compound; case; theory; remark; result
the gas-phase ion-pair formation e⁻ + PhEt → CH2Ph⁺ + CH3⁻ + e⁻; parent molecule: ethylbenzene; B2GP-PLYP-D3(BJ)//ωB97X-D3(BJ); not checked against measurements; thermodynamic energy threshold E_thr at 0 K 10.40 eV
gas-phase DEA channel PO(OH) + e⁻ → PO + OH⁻; -; ωB97M-V//ωB97X-D3(BJ); not checked against measurements; thermodynamic energy threshold E_thr at 0 K 3.10 eV
surface step CH₂C(O)O* + O* → CHC(O)O* + OH* on the (110) face of molybdenum; -; harmonic transition-state theory on r2SCAN+rVV10//rev-vdW-DF2; the same calculation in rev-vdW-DF2 missed its lab check on barriers; "log10 of the forward rate coefficient in s⁻¹ per surface site at 200 °C, for unit coverages of the reactants -3.8; log10 of the forward rate coefficient in s⁻¹ per surface site at 300 °C, for unit coverages of the reactants -0.9; log10 of the forward rate coefficient in s⁻¹ per surface site at 400 °C, for unit coverages of the reactants 1.1; log10 k_b (s⁻¹ per site, unit coverages) at 300 °C 8.6"
gaseous Mo(C2Me2)(CO)4; name: (2-butyne)tetracarbonylmolybdenum; binary-encounter-Bethe (BEB) theory on Hartree-Fock orbitals with an ωB97M-V threshold; "not checked against measurements; Hartree-Fock's electronic state may differ from DFT's"; "k_ion (Maxwellian electrons, k_BT = 2 eV) 1e-15 m³/s; k_ion (Maxwellian electrons, k_BT = 3 eV) 5.9e-15 m³/s; k_ion (Maxwellian electrons, k_BT = 5 eV) 3.2e-14 m³/s; k_ion (Maxwellian electrons, k_BT = 10 eV) 1.6e-13 m³/s"